First-principles data

Formula & Case & Functional & Remark & Result \\
\hline
amorphous In2O3 & O atom (of a hydroxyl; neighbours In at 2.23 Å (which has 5 O), In at 2.31 Å (5 O), In at 2.38 Å (5 O); H at 0.980 Å; 0.98 Å from the defect) at interstitial H (charge +1; as a hydroxyl; nearest metals In at 2.6 Å, In at 2.7 Å, In at 2.8 Å, In at 2.9 Å and In at 2.9 Å), 1 eV broadening, energy scale calibrated to ZnO's measured peak & LAK with a full core hole on r²SCAN geometries & not checked against measurements; a learned potential made the glass & peak absorption cross section at the oxygen K edge (1st peak out of 2) 1.07 Mb; peak absorption cross section at the oxygen K edge (2nd peak out of 2) 0.97 Mb \\
a-InGaZnO (In:Ga:Zn = 2:1:3) & O atom (neighbours Zn at 1.98 Å (which has 4 O), In at 2.05 Å (4 O), In at 2.22 Å (6 O); 2.28 Å from the defect) at an O vacancy (charge +2; the missing O was bonded to 3 In and 1 Zn; nearest metals Zn at 2.1 Å, In at 2.2 Å, In at 2.4 Å, In at 2.6 Å and In at 3.5 Å), broadening of 1 eV, energy axis shifted so the ZnO peak matches experiment & r²SCAN with a full core hole & not checked against measurements; a learned potential made the glass; includes a lasting rearrangement of the glass & peak absorption cross section at the oxygen K edge (1st peak out of 4) 0.84 Mb; peak absorption cross section at the oxygen K edge (2nd peak out of 4) 1.12 Mb; photoabsorption cross-section σ at the 3rd of 4 O K-edge peaks 0.59 Mb; σ$_{peak}$ (O K-edge, peak 4 of 4) 0.42 Mb \\
amorphous In-Ga-Zn oxide (In:Ga:Zn = 2:2:1) & O atom (neighbours Zn at 1.96 Å (which has 4 O), Zn at 1.97 Å (4 O), In at 2.18 Å (6 O), In at 2.23 Å (5 O)), defect-free, quenched sample 5, 1 eV broadening, energy scale calibrated to ZnO's measured peak & LAK with a full core hole on r²SCAN geometries & not checked against measurements; a learned potential made the glass & peak absorption cross section at the oxygen K edge (1st peak out of 2) 0.95 Mb; peak absorption cross section at the oxygen K edge (2nd peak out of 2) 0.89 Mb \\
a-InGaZnO (In:Ga:Zn = 2:1:2) & O atom (neighbours Zn at 2.04 Å (which has 5 O), Zn at 2.04 Å (5 O), In at 2.11 Å (5 O), In at 2.13 Å (6 O)), non-defective cell, melt-quench realization 5, spectrum broadened by 1 eV, photon energies calibrated using the experimental ZnO peak & r²SCAN with half a core hole & not checked against measurements; a learned potential made the glass & peak absorption cross section at the oxygen K edge (1st peak out of 4) 0.81 Mb; peak absorption cross section at the oxygen K edge (2nd peak out of 4) 1.20 Mb; photoabsorption cross-section σ at the 3rd of 4 O K-edge peaks 0.80 Mb; σ$_{peak}$ (O K-edge, peak 4 of 4) 0.54 Mb \\
gallium zinc oxide (amorphous, 1 Ga per 2 Zn) & O atom (neighbours Ga at 1.88 Å (which has 4 O), Zn at 1.95 Å (4 O), Zn at 1.99 Å (4 O)), non-defective cell, melt-quench realization 2, spectrum broadened by 1 eV, photon energies calibrated using the experimental ZnO peak & r²SCAN with half a core hole & not checked against measurements; a learned potential made the glass & peak absorption cross section at the oxygen K edge (1st peak out of 2) 1.17 Mb; peak absorption cross section at the oxygen K edge (2nd peak out of 2) 0.48 Mb \\
amorphous InGaZnO$_4$ with a low mass density of 4.75 g cm⁻³ & O atom (neighbours Ga at 1.82 Å (which has 4 O), Ga at 1.85 Å (4 O), In at 2.15 Å (5 O); 3.75 Å from the defect) at an O vacancy (charge +2; the missing O was bonded to 1 In, 1 Ga and 2 Zn; nearest metals Zn at 1.9 Å, Ga at 2.2 Å, In at 2.6 Å, Zn at 2.7 Å and Zn at 3.0 Å), broadening of 1 eV, energy axis shifted so the ZnO peak matches experiment & r²SCAN with half a core hole & not checked against measurements; a learned potential made the glass; includes a lasting rearrangement of the glass & peak absorption cross section at the oxygen K edge (1st peak out of 4) 1.08 Mb; peak absorption cross section at the oxygen K edge (2nd peak out of 4) 0.97 Mb; photoabsorption cross-section σ at the 3rd of 4 O K-edge peaks 0.51 Mb; σ$_{peak}$ (O K-edge, peak 4 of 4) 0.56 Mb \\
gallium zinc oxide (amorphous, 5 Ga per 1 Zn) & O atom (neighbours Ga at 1.83 Å (which has 4 O), Ga at 1.89 Å (5 O), Ga at 1.98 Å (5 O)), defect-free, quenched sample 1, rearranged to a lower-energy structure, broadened by 1 eV, energy axis aligned to the experimental ZnO peak & r²SCAN with half a core hole & not checked against measurements; a learned potential made the glass & peak absorption cross section at the oxygen K edge (1st peak out of 2) 1.19 Mb; peak absorption cross section at the oxygen K edge (2nd peak out of 2) 1.05 Mb \\
amorphous In-Ga oxide (In:Ga = 1:5) & O atom (neighbours Ga at 1.81 Å (which has 4 O), Ga at 1.84 Å (4 O), Ga at 2.06 Å (6 O)), defect-free, quenched sample 3, 1 eV broadening, energy scale calibrated to ZnO's measured peak & r²SCAN with a full core hole & not checked against measurements; a learned potential made the glass & peak absorption cross section at the oxygen K edge (1st peak out of 2) 1.21 Mb; peak absorption cross section at the oxygen K edge (2nd peak out of 2) 0.82 Mb \\
a-InGaZnO (In:Ga:Zn = 3:2:1) & O atom (neighbours In at 2.16 Å (which has 5 O), In at 2.17 Å (6 O), In at 2.28 Å (4 O), In at 2.59 Å (5 O); 3.4 Å from the defect) at an O vacancy (charge 0; the missing O was bonded to 2 In and 2 Ga; nearest metals In at 2.1 Å, In at 2.1 Å, Ga at 2.1 Å, Ga at 2.4 Å and In at 3.5 Å), broadening of 1 eV, energy axis shifted so the ZnO peak matches experiment & LAK with a full core hole on r²SCAN geometries & not checked against measurements; a learned potential made the glass & peak absorption cross section at the oxygen K edge (1st peak out of 3) 0.68 Mb; peak absorption cross section at the oxygen K edge (2nd peak out of 3) 0.92 Mb; photoabsorption cross-section σ at the 3rd of 3 O K-edge peaks 0.34 Mb \\
indium gallium oxide (amorphous, 1 In per 2 Ga) & O atom (neighbours Ga at 1.84 Å (which has 4 O), Ga at 1.88 Å (5 O), In at 2.23 Å (6 O)), defect-free, quenched sample 4, rearranged to a lower-energy structure, broadened by 1 eV, energy axis aligned to the experimental ZnO peak & LAK with a full core hole on r²SCAN geometries & not checked against measurements; a learned potential made the glass & peak absorption cross section at the oxygen K edge (1st peak out of 3) 0.93 Mb; peak absorption cross section at the oxygen K edge (2nd peak out of 3) 0.97 Mb; photoabsorption cross-section σ at the 3rd of 3 O K-edge peaks 1.05 Mb \\
a-InGaZnO (In:Ga:Zn = 1:1:4) & O atom (neighbours Zn at 1.96 Å (which has 4 O), Zn at 2.04 Å (4 O), Zn at 2.05 Å (4 O), In at 2.14 Å (5 O); 2.43 Å from the defect) at an O vacancy (charge +2; the missing O was bonded to 1 In and 3 Zn; nearest metals Zn at 1.8 Å, Zn at 2.0 Å, Zn at 2.2 Å, In at 2.4 Å and Ga at 3.5 Å), broadening of 1 eV, energy axis shifted so the ZnO peak matches experiment & LAK with a full core hole on r²SCAN geometries & not checked against measurements; a learned potential made the glass & peak absorption cross section at the oxygen K edge (1st peak out of 2) 1.24 Mb; peak absorption cross section at the oxygen K edge (2nd peak out of 2) 0.56 Mb \\
indium zinc oxide (amorphous, 5 In per 1 Zn) & O atom (of a hydroxyl; neighbours In at 2.26 Å (which has 5 O), In at 2.26 Å (6 O), In at 2.30 Å (5 O); H at 1.020 Å; 1.02 Å from the defect) at interstitial H (charge +1; as a hydroxyl; nearest metals In at 2.6 Å, In at 2.6 Å, In at 2.6 Å, In at 2.8 Å and Zn at 2.8 Å), broadening of 1 eV, energy axis shifted so the ZnO peak matches experiment & r²SCAN with a full core hole & not checked against measurements; a learned potential made the glass; includes a lasting rearrangement of the glass & peak absorption cross section at the oxygen K edge (1st peak out of 3) 0.74 Mb; peak absorption cross section at the oxygen K edge (2nd peak out of 3) 1.35 Mb; photoabsorption cross-section σ at the 3rd of 3 O K-edge peaks 0.34 Mb \\
a-InGaZnO (In:Ga:Zn = 2:3:1) & O atom (neighbours Ga at 1.91 Å (which has 5 O), Zn at 1.95 Å (4 O), Zn at 1.98 Å (4 O), In at 2.20 Å (6 O)), non-defective cell, melt-quench realization 3, spectrum broadened by 1 eV, photon energies calibrated using the experimental ZnO peak & r²SCAN with a full core hole & not checked against measurements; a learned potential made the glass & σ$_{abs}$ at the only O K-edge peak 1.21 Mb \\
a-InGaZnO (In:Ga:Zn = 1:4:1) & O atom (neighbours Ga at 1.89 Å (which has 4 O), Ga at 1.89 Å (4 O), In at 2.27 Å (5 O), Zn at 2.43 Å (5 O)), non-defective cell, melt-quench realization 2, spectrum broadened by 1 eV, photon energies calibrated using the experimental ZnO peak & r²SCAN with half a core hole & not checked against measurements; a learned potential made the glass & peak absorption cross section at the oxygen K edge (1st peak out of 3) 1.31 Mb; peak absorption cross section at the oxygen K edge (2nd peak out of 3) 1.24 Mb; photoabsorption cross-section σ at the 3rd of 3 O K-edge peaks 0.69 Mb \\
indium gallium oxide (amorphous, 1 In per 1 Ga) & O atom (neighbours Ga at 1.85 Å (which has 5 O), Ga at 2.02 Å (5 O), In at 2.19 Å (6 O), In at 2.31 Å (6 O)), non-defective cell, melt-quench realization 8, spectrum broadened by 1 eV, photon energies calibrated using the experimental ZnO peak & r²SCAN with half a core hole & not checked against measurements; a learned potential made the glass & peak absorption cross section at the oxygen K edge (1st peak out of 2) 1.15 Mb; peak absorption cross section at the oxygen K edge (2nd peak out of 2) 1.06 Mb \\
gallium zinc oxide (amorphous, 2 Ga per 1 Zn) & O atom (neighbours Ga at 1.78 Å (which has 4 O), Ga at 1.79 Å (4 O)), non-defective cell, melt-quench realization 4, spectrum broadened by 1 eV, photon energies calibrated using the experimental ZnO peak & LAK with a full core hole on r²SCAN geometries & not checked against measurements; a learned potential made the glass & peak absorption cross section at the oxygen K edge (1st peak out of 4) 0.94 Mb; peak absorption cross section at the oxygen K edge (2nd peak out of 4) 0.92 Mb; photoabsorption cross-section σ at the 3rd of 4 O K-edge peaks 0.42 Mb; σ$_{peak}$ (O K-edge, peak 4 of 4) 0.44 Mb \\
a-InGaZnO (In:Ga:Zn = 5:1:6) & O atom (neighbours Ga at 1.85 Å (which has 4 O), Zn at 1.94 Å (4 O), In at 2.14 Å (6 O)), non-defective cell, melt-quench realization 7, spectrum broadened by 1 eV, photon energies calibrated using the experimental ZnO peak & r²SCAN with half a core hole & not checked against measurements; a learned potential made the glass & peak absorption cross section at the oxygen K edge (1st peak out of 2) 1.03 Mb; peak absorption cross section at the oxygen K edge (2nd peak out of 2) 1.16 Mb \\
a-InGaZnO (In:Ga:Zn = 1:3:2) & O atom (neighbours Zn at 1.87 Å (which has 4 O), Zn at 1.97 Å (4 O), In at 2.03 Å (5 O); 3.18 Å from the defect) at an O vacancy (charge +2; the missing O was bonded to 2 In and 2 Zn; nearest metals In at 2.0 Å, In at 2.2 Å, Zn at 2.7 Å, Zn at 3.2 Å and Zn at 3.7 Å), broadening of 1 eV, energy axis shifted so the ZnO peak matches experiment & r²SCAN with half a core hole & not checked against measurements; a learned potential made the glass & peak absorption cross section at the oxygen K edge (1st peak out of 3) 0.90 Mb; peak absorption cross section at the oxygen K edge (2nd peak out of 3) 1.09 Mb; photoabsorption cross-section σ at the 3rd of 3 O K-edge peaks 0.49 Mb \\
amorphous In-Ga oxide (In:Ga = 3:1) & O atom (neighbours Ga at 1.90 Å (which has 4 O), In at 2.08 Å (7 O), In at 2.16 Å (6 O), In at 2.39 Å (6 O)), defect-free, quenched sample 8, 1 eV broadening, energy scale calibrated to ZnO's measured peak & LAK with a full core hole on r²SCAN geometries & not checked against measurements; a learned potential made the glass & peak absorption cross section at the oxygen K edge (1st peak out of 2) 1.26 Mb; peak absorption cross section at the oxygen K edge (2nd peak out of 2) 0.83 Mb \\
amorphous Ga-Zn oxide (Ga:Zn = 1:1) & O atom (neighbours Ga at 1.86 Å (which has 4 O), Ga at 1.88 Å (4 O), Zn at 2.04 Å (4 O); 3.5 Å from the defect) at an O vacancy (charge 0; the missing O was bonded to 2 Ga and 1 Zn; nearest metals Ga at 1.2 Å, Ga at 1.7 Å, Zn at 2.7 Å, Ga at 3.1 Å and Zn at 3.3 Å), 1 eV broadening, energy scale calibrated to ZnO's measured peak & r²SCAN with half a core hole & not checked against measurements; a learned potential made the glass & peak absorption cross section at the oxygen K edge (1st peak out of 3) 1.19 Mb; peak absorption cross section at the oxygen K edge (2nd peak out of 3) 1.35 Mb; photoabsorption cross-section σ at the 3rd of 3 O K-edge peaks 0.63 Mb \\
a-InGaZnO (In:Ga:Zn = 4:1:1) & O atom (of a hydroxyl; neighbours In at 2.11 Å (which has 6 O), In at 2.29 Å (6 O), In at 2.38 Å (6 O); H at 0.980 Å; 0.98 Å from the defect) at interstitial H (charge +1; as a hydroxyl; nearest metals In at 2.4 Å, In at 2.6 Å, In at 2.7 Å, Ga at 2.8 Å and Ga at 2.8 Å), broadening of 1 eV, energy axis shifted so the ZnO peak matches experiment & r²SCAN with a full core hole & not checked against measurements; a learned potential made the glass; includes a lasting rearrangement of the glass & peak absorption cross section at the oxygen K edge (1st peak out of 2) 0.83 Mb; peak absorption cross section at the oxygen K edge (2nd peak out of 2) 1.34 Mb \\
indium zinc oxide (amorphous, 1 In per 1 Zn) & O atom (neighbours Zn at 1.90 Å (which has 4 O), Zn at 1.91 Å (4 O), Zn at 1.94 Å (4 O), Zn at 2.36 Å (5 O)), non-defective cell, melt-quench realization 5, spectrum broadened by 1 eV, photon energies calibrated using the experimental ZnO peak & LAK with a full core hole on r²SCAN geometries & not checked against measurements; a learned potential made the glass & peak absorption cross section at the oxygen K edge (1st peak out of 4) 1.15 Mb; peak absorption cross section at the oxygen K edge (2nd peak out of 4) 0.71 Mb; photoabsorption cross-section σ at the 3rd of 4 O K-edge peaks 0.51 Mb; σ$_{peak}$ (O K-edge, peak 4 of 4) 0.47 Mb \\
a-InGaZnO (In:Ga:Zn = 1:1:2) & O atom (neighbours Zn at 1.89 Å (which has 4 O), Zn at 1.91 Å (4 O), In at 2.13 Å (6 O)), non-defective cell, melt-quench realization 8, spectrum broadened by 1 eV, photon energies calibrated using the experimental ZnO peak & r²SCAN with half a core hole & not checked against measurements; a learned potential made the glass & peak absorption cross section at the oxygen K edge (1st peak out of 2) 0.93 Mb; peak absorption cross section at the oxygen K edge (2nd peak out of 2) 1.28 Mb \\
a-InGaZnO (In:Ga:Zn = 3:1:1) & O atom (neighbours Ga at 1.88 Å (which has 4 O), Zn at 2.14 Å (4 O), In at 2.14 Å (5 O), In at 2.18 Å (6 O); 2.6 Å from the defect) at an O vacancy (charge 0; the missing O was bonded to 2 In and 2 Zn; nearest metals Zn at 1.4 Å, Zn at 1.5 Å, In at 2.4 Å, In at 2.6 Å and Zn at 3.6 Å), broadening of 1 eV, energy axis shifted so the ZnO peak matches experiment & r²SCAN with a full core hole & not checked against measurements; a learned potential made the glass & peak absorption cross section at the oxygen K edge (1st peak out of 2) 1.17 Mb; peak absorption cross section at the oxygen K edge (2nd peak out of 2) 0.84 Mb \\
amorphous In-Ga-Zn oxide (In:Ga:Zn = 1:3:6) & O atom (neighbours Zn at 1.89 Å (which has 3 O), Zn at 1.99 Å (5 O), Zn at 2.00 Å (4 O), In at 2.23 Å (5 O)), defect-free, quenched sample 5, 1 eV broadening, energy scale calibrated to ZnO's measured peak & LAK with a full core hole on r²SCAN geometries & not checked against measurements; a learned potential made the glass & peak absorption cross section at the oxygen K edge (1st peak out of 3) 0.73 Mb; peak absorption cross section at the oxygen K edge (2nd peak out of 3) 0.91 Mb; photoabsorption cross-section σ at the 3rd of 3 O K-edge peaks 0.80 Mb \\
indium zinc oxide (amorphous, 1 In per 2 Zn) & O atom (neighbours Zn at 1.98 Å (which has 4 O), In at 2.18 Å (5 O), In at 2.23 Å (6 O), Zn at 2.24 Å (3 O); 3.2 Å from the defect) at an O vacancy (charge 0; the missing O was bonded to 3 Zn; nearest metals Zn at 1.5 Å, Zn at 1.7 Å, Zn at 1.7 Å, Zn at 2.9 Å and Zn at 3.2 Å), broadening of 1 eV, energy axis shifted so the ZnO peak matches experiment & r²SCAN with half a core hole & not checked against measurements; a learned potential made the glass & peak absorption cross section at the oxygen K edge (1st peak out of 2) 1.17 Mb; peak absorption cross section at the oxygen K edge (2nd peak out of 2) 0.47 Mb \\
indium zinc oxide (amorphous, 2 In per 1 Zn) & O atom (neighbours Zn at 2.03 Å (which has 4 O), In at 2.14 Å (5 O), In at 2.25 Å (6 O), In at 2.29 Å (6 O); 2.67 Å from the defect) at an O vacancy (charge 0; the missing O was bonded to 3 In and 1 Zn; nearest metals In at 1.7 Å, In at 2.2 Å, Zn at 2.3 Å, In at 2.7 Å and Zn at 3.4 Å), broadening of 1 eV, energy axis shifted so the ZnO peak matches experiment & r²SCAN with a full core hole & not checked against measurements; a learned potential made the glass; it may ionize in a larger cell & peak absorption cross section at the oxygen K edge (1st peak out of 2) 1.01 Mb; peak absorption cross section at the oxygen K edge (2nd peak out of 2) 0.72 Mb \\